Calculated properties

| formula | space group | theory | remark | net spin moment [μB/atom] |
|---|---|---|---|---|
| CoIBr | I4122 | r2SCAN+U+rVV10 | - | 0.00 |
| Na₂AuH₃ | R3̄m | r2SCAN | - | 0.00 |
| TaS2 | R-3m | r2SCAN+D3 | - | 0.23 |
| KB2H7 | Pnn2 | r2SCAN | - | 0.00 |
| Sc₃CNCl₂ | R3m | r2SCAN+rVV10 | - | 0.00 |
| AgBi₂O₂I₃ | C222₁ | r2SCAN+rVV10 | - | 0.00 |
| CaB₈O₇N₄ | P1 | r2SCAN | - | 0.00 |
| AgCuF₅ | P1̄ | HSE06 | - | 0.00 |
| KNaMgTe₂ | P1̄ | PBE | - | 0.00 |
| HfWCo | Imma | r2SCAN | - | 0.00 |
| FeTiMoSe4 | Cm | r2SCAN | the magnetic order is undecided | 0.00 |
| Tl₃PbNbO₅ | Cm | r2SCAN+rVV10 | - | 0.00 |